Simulation summary

| compound | space group | theory | formation energy per atom [eV per atom] |
|---|---|---|---|
| LaAuIn | P-62m | r2SCAN | -0.87 |